First-principles data

diamond cubic Si (Fd-3m), C on Si's site next to interstitial Na, net spin 1 μB at charge 0 and 0 μB at charge -1
functional: HISS
remark: one charge is never the lowest (negative U); the pair isn't bound at some charges
configuration coordinate displacement ΔQ for the 0/-1 transition: 3.41 amu^½ Å
max. atomic displacement, 0/-1: 0.52 Å

H interstitial near the amorphous HfO$_2$/monolayer MoS$_2$ interface, 0.2 Å into the amorphous HfO2 from interface 1, bonded to 1 O at charge +1, bonded to 1 Hf at charge -1
functional: HSE06+D3(BJ)
remark: one site in one model; one charge is only metastable; this method missed its lab check; includes rebonding
configuration coordinate displacement ΔQ for the +1/-1 transition: 12.3 amu^½ Å

polar orthorhombic HfO$_2$ (Pca2$_1$), Si on the Hf site (Si$_{Hf}$), net spin 1 μB at charge +1 and 0 μB at charge 0
functional: HISS
configuration coordinate displacement ΔQ for the +1/0 transition: 4.51 amu^½ Å
max. atomic displacement, +1/0: 0.38 Å

wurtzite AlN (P63mc), C on N's site next to a vacancy of Al, net spin 0 μB at charge 0 and 1 μB at charge -1, in a metastable form at charge -1
functional: DD-r2SCAN
remark: it has rearranged away from the named sites; one charge is never the lowest (negative U); the same atoms are lower as another defect
configuration coordinate displacement ΔQ for the 0/-1 transition: 1.13 amu^½ Å
max. atomic displacement, 0/-1: 0.11 Å

alpha-GaN, Al–vacancy defect pair (Al$_{Ga}$–Va$_{Ga}$), net spin 1 μB at charge -2 and 0 μB at charge -3
functional: HSE06
configuration coordinate displacement ΔQ for the -2/-3 transition: 1.63 amu^½ Å
max. atomic displacement, -2/-3: 0.10 Å

cubic GaAs, N–H defect pair (N$_{As}$–H$_{i}$), net spin 0 μB at charge +1 and 1 μB at charge 0
functional: DD-r2SCAN
configuration coordinate displacement ΔQ for the +1/0 transition: 3.98 amu^½ Å
max. atomic displacement, +1/0: 0.44 Å

P-vacancy defect near the interface of a pseudomorphically strained In$_{0.5}$Ga$_{0.5}$As epilayer on InP(001), 2.3 Å into the InP from interface 1, at a site bonded to 4 In
functional: HSE06
remark: one site in one model; one charge is only metastable; this method missed its lab check; includes rebonding
configuration coordinate displacement ΔQ for the +1/-1 transition: 18.2 amu^½ Å

O vacancy near the Al$_2$O$_3$/As-terminated In$_{0.5}$Ga$_{0.5}$As(001) interface, 5.2 Å into the amorphous Al2O3 from interface 1, the upper As-terminated (001) face of In0.5Ga0.5As against Al2O3, at a site bonded to 3 Al
functional: HSE06
remark: one site in one model; one charge is only metastable; the glass itself may hold the carrier; not converged with the cell's size; a lower structure may be missing; this method missed its lab check; includes rebonding
configuration coordinate displacement ΔQ for the +2/+1 transition: 4.8 amu^½ Å

HfZrO$_4$ (Pc), Y–vacancy defect pair (Y$_{Zr}$–Va$_{O}$), on the O site with 1 Hf + 2 Zr neighbours at a mean 2.11 Å, net spin 1 μB at charge 0 and 0 μB at charge -1, in a metastable form at charge -1
functional: HSE06
remark: the pair isn't bound at some charges
configuration coordinate displacement ΔQ for the 0/-1 transition: 2.33 amu^½ Å
max. atomic displacement, 0/-1: 0.12 Å

substitutional C_Si near the interface of SiO$_2$ on a Si$_3$N$_4$ substrate, 1.8 Å into the amorphous SiO2 from interface 2, at a site bonded to 1 N + 3 O
functional: HSE06
remark: one site in one model; includes a wider rearrangement of the stack; its depth differs with its charge; this method missed its lab check; includes rebonding
configuration coordinate displacement ΔQ for the 0/-2 transition: 18.1 amu^½ Å

oxygen interstitial (O_i) in the vicinity of the bixbyite In$_2$O$_3$(001)–amorphous Al$_2$O$_3$ interface, 0.0 Å into the amorphous Al2O3 from interface 2, bonded to 1 Al + 1 In + 1 O at charge +2, bonded to 4 In at charge -2
functional: HSE06
remark: one site in one model; a metastable level; not converged with the cell's size; this method missed its lab check; includes rebonding
configuration coordinate displacement ΔQ for the +2/+1 transition: 7.7 amu^½ Å

β-Si3N4 (P63/m), interstitial Ta, net spin 3 μB at charge +2 and 2 μB at charge +1
functional: DD-r2SCAN
configuration coordinate displacement ΔQ for the +2/+1 transition: 0.98 amu^½ Å
max. atomic displacement, +2/+1: 0.09 Å

In replacing Hf near the interface of an amorphous HfO$_2$ layer on amorphous In$_2$O$_3$, 1.3 Å into the amorphous HfO2 from interface 1, at a site bonded to 6 O
functional: HSE06
remark: one site in one model; involves a charge at which the stack's own anions bond to each other; not converged with the cell's size; this method missed its lab check; includes rebonding
configuration coordinate displacement ΔQ for the +1/-1 transition: 22.5 amu^½ Å

α-quartz SiO2 (P3221), interstitial F, net spin 1 μB at charge 0 and 0 μB at charge -1
functional: HSE06
configuration coordinate displacement ΔQ for the 0/-1 transition: 4.30 amu^½ Å
max. atomic displacement, 0/-1: 0.48 Å

tetragonal SrTiO$_3$, Pt on the Ti site (Pt$_{Ti}$), net spin 0 μB at charge 0 and 1 μB at charge -1
functional: DD-r2SCAN
remark: depends on the cell's size; may include a distortion of the host itself
configuration coordinate displacement ΔQ for the 0/-1 transition: 3.20 amu^½ Å
max. atomic displacement, 0/-1: 0.28 Å

α-Al2O3 (R-3c), C on Al's site next to a vacancy of O, net spin 2 μB at charge -1 and 1 μB at charge -2
functional: HSE06
remark: the same atoms are lower as another defect; it has rearranged away from the named sites
configuration coordinate displacement ΔQ for the -1/-2 transition: 1.53 amu^½ Å
max. atomic displacement, -1/-2: 0.26 Å

cubic BN, vacant N site (Va$_{N}$), net spin 0 μB at charge +1 and 1 μB at charge 0
functional: r2SCAN
configuration coordinate displacement ΔQ for the +1/0 transition: 1.09 amu^½ Å
max. atomic displacement, +1/0: 0.13 Å

Ga replacing Hf near the interface of an amorphous HfO$_2$ layer on amorphous InGaZn$_4$O$_7$, 6.0 Å into the amorphous HfO2 from interface 2, at a site bonded to 6 O
functional: HSE06
remark: one site in one model; a metastable level; involves a charge at which the stack's own anions bond to each other; a charge may be bound only by the small cell; this method missed its lab check; includes rebonding
configuration coordinate displacement ΔQ for the +1/0 transition: 8.5 amu^½ Å

germanium vacancy close to the Ge(001)/GeO$_2$ interface, 0.9 Å into the Ge from interface 1, at a site bonded to 2 Ge + 2 O
functional: HSE06
remark: one site in one model; one charge is only metastable; the defect moves or rebonds away from this site; includes a wider rearrangement of the stack; not converged with the cell's size; this method missed its lab check; includes rebonding
configuration coordinate displacement ΔQ for the 0/-2 transition: 18.1 amu^½ Å

4H-SiC, Ge–vacancy defect pair (Ge$_{Si}$–Va$_{C}$), on the hexagonal site of Si and the quasi-cubic site of C, net spin 1 μB at charge -1 and 0 μB at charge -2
functional: DD-r2SCAN
configuration coordinate displacement ΔQ for the -1/-2 transition: 2.77 amu^½ Å
max. atomic displacement, -1/-2: 0.37 Å

bixbyite In$_2$O$_3$ (Ia-3), Ga–vacancy defect pair (Ga$_{In}$–Va$_{In}$), on the In site with 6 O neighbours at a mean 2.19 Å and the In site with 6 O neighbours at a mean 2.19 Å, net spin 3 μB at charge +2 and 2 μB at charge +1
functional: HISS
remark: the same atoms are lower as another defect
configuration coordinate displacement ΔQ for the +2/+1 transition: 3.08 amu^½ Å
max. atomic displacement, +2/+1: 0.17 Å

In replacing Si near the interface of an amorphous SiO$_2$ layer on amorphous InGaZnO$_4$, 0.2 Å into the amorphous SiO2 from interface 1, at a site bonded to 4 O
functional: HSE06
remark: one site in one model; involves a charge at which the stack's own anions bond to each other; a charge may be bound only by the small cell; this method missed its lab check; includes rebonding
configuration coordinate displacement ΔQ for the +1/0 transition: 11.6 amu^½ Å

zinc-blende ZnS, P on the S site (P$_{S}$), net spin 1 μB at charge 0 and 0 μB at charge -1
functional: r2SCAN
configuration coordinate displacement ΔQ for the 0/-1 transition: 2.21 amu^½ Å
max. atomic displacement, 0/-1: 0.12 Å

InGaZnO$_4$ (P2/m), N–H defect pair (N$_{O}$–H$_{i}$), with its cations ordered, on the O site with 2 Ga + 2 Zn neighbours at a mean 2.03 Å, net spin 1 μB at charge +1 and 0 μB at charge 0, in a metastable form at charge 0
functional: HISS
remark: one charge is never the lowest (negative U); the pair isn't bound at some charges
configuration coordinate displacement ΔQ for the +1/0 transition: 5.06 amu^½ Å
max. atomic displacement, +1/0: 0.47 Å

N on O's site near the interface of amorphous Al2O3 on amorphous InGaZn4O7, 6.4 Å into the amorphous InGaZn4O7 from interface 1, at a site bonded to 1 Ga + 1 In + 2 Zn
functional: HSE06
remark: one site in one model; a metastable level; the glass itself may hold the carrier; includes a wider rearrangement of the stack; this method missed its lab check; includes rebonding
configuration coordinate displacement ΔQ for the +1/0 transition: 10.9 amu^½ Å

monoclinic ZrO$_2$ (P2$_1$/c), Mn on the Zr site (Mn$_{Zr}$), net spin 4 μB at charge +1 and 3 μB at charge 0
functional: r2SCAN
remark: the spin is unsure
configuration coordinate displacement ΔQ for the +1/0 transition: 1.90 amu^½ Å
max. atomic displacement, +1/0: 0.12 Å

interstitial H near the interface of HfO2 on In-terminated InAs(001), 1.8 Å into the InAs from interface 1, the upper cation-terminated (001) face of InAs against HfO2, bonded to 1 O at charge +1, bonded to 1 In at charge -1
functional: HSE06
remark: one site in one model; one charge is only metastable; this method missed its lab check; includes rebonding
configuration coordinate displacement ΔQ for the 0/-1 transition: 8.2 amu^½ Å

O interstitial near the amorphous ZrO$_2$/amorphous Al$_2$O$_3$ interface, 2.7 Å into the amorphous ZrO2 from interface 1, bonded to 1 Al + 1 O at charge +2, bonded to 3 Al at charge -2
functional: HSE06
remark: one site in one model; includes a wider rearrangement of the stack; the defect moves or rebonds away from this site; not converged with the cell's size; its depth differs with its charge; this method missed its lab check; includes rebonding
configuration coordinate displacement ΔQ for the 0/-2 transition: 25.1 amu^½ Å

interstitial H near the interface of Al2SiO5 on GaN(0001), 2.8 Å into the amorphous Al2SiO5 from interface 2, the N face, (000-1), of GaN against Al2SiO5, bonded to 1 O at charge +1, bonded to 1 Al at charge -1
functional: HSE06
remark: one site in one model; one charge is only metastable; its depth differs with its charge; this method missed its lab check; includes rebonding
configuration coordinate displacement ΔQ for the +1/-1 transition: 15.7 amu^½ Å

interstitial H near the interface of HfO2 on Ga-terminated GaAs(001), 5.4 Å into the GaAs from interface 2, the lower cation-terminated (001) face of GaAs against HfO2, bonded to 1 As + 1 Ga at charge +1, bonded to 1 Ga at charge -1
functional: HSE06
remark: one site in one model; its depth differs with its charge; this method missed its lab check; includes rebonding
configuration coordinate displacement ΔQ for the +1/-1 transition: 10.3 amu^½ Å

rutile TiO$_2$ (P4$_2$/mnm), Rh on the Ti site (Rh$_{Ti}$), net spin 1 μB at charge 0 and 0 μB at charge -1
functional: r2SCAN
remark: depends on the cell's size
configuration coordinate displacement ΔQ for the 0/-1 transition: 1.02 amu^½ Å
max. atomic displacement, 0/-1: 0.05 Å

wurtzite ZnO, P on the O site (P$_{O}$), net spin 1 μB at charge +2 and 0 μB at charge +1
functional: r2SCAN
remark: one charge is never the lowest (negative U); the spin is unsure
configuration coordinate displacement ΔQ for the +2/+1 transition: 5.88 amu^½ Å
max. atomic displacement, +2/+1: 0.38 Å